Calculated properties

| Crystal | Space group | Case | Method | Remark | Result |
|---|---|---|---|---|---|
| Si(OH)₃–CH₃ + F⁻(aq) (Si–C cleavage, low-k OSG cluster model) | - | 4 additional explicit solvent waters, etchant standard state 1 mol/L, alternative (non-minimum) pathway, dissociative | DLPNO-CCSD(T)/CBS//B3LYP-D4 plus ωB97M-V/SMD solvation | this method missed its lab check; rough, as a constrained structure stands in for a saddle | Gibbs energy barrier at 25 °C (largest rise from the reactants or any minimum reached first) 206.6 kJ/mol |
| Ru | P6₃/mmc | ordered Os-for-Ru substitution (1 per 16 Ru sites), neutral Ru₁₅Os supercell, space group P-6m2 | DFT-r2SCAN | - | mean lattice constant a (of the host's cell) 2.705 Å; mean lattice constant c (of the host's cell) 4.267 Å |
| an O vacancy with added H near the interface of SiO2 on Si0.75Ge0.25(001) strained to Si | - | 0.4 Å into the amorphous SiO2 from interface 1 | TASK | one site in one model; its depth differs with its charge; the same calculation in HSE06 missed its lab check | transition level above valence band of Si0.75Ge0.25 (+1/0) 0.11 eV |
| TaSi₂ | P6₂22 | Clᵢ center, other low-energy Cl position, neighbors Si ×5 and Ta ×2, 0.87 Å to the nearest regular Si lattice site, off-site host Si | DFT-r2SCAN | - | Bader charge of Cl -1.02 e; Bader volume of Cl 14.7 Å³ |